First-principles data

We ran r2SCAN+rVV10 on the added Zr atom (originally bonded to 6 F) carrying 4 OH (the surface has 4 F fewer) on β-ZrF4(100) with one extra ZrF4 unit (1.54 nm^2 surface supercell) and found that its Bader charge of the Zr atom is 2.80 e, its total Bader charge of the ligands is -2.58 e, its outward displacement of the Zr atom is -0.44 Å, its shortest surface bond of the Zr atom is 2.11 Å and its no. of Zr-surface bonds left is 1.

When Zr_Ti in rhombohedral barium titanium oxide is calculated with DFT (r2SCAN), the Bader charge on Zr for defect charge state q = 0 is 2.61 e.